First-principles data

SevenNet-0 (machine-learned potential) gives AlAu2MgZn in P3m1, No. 156 a ΔEf of -0.4 eV/atom.
PBEsol predicts that Cd4STe5Zn2 in P3m1, No. 156 has a ΔEf of -0.4 eV/atom.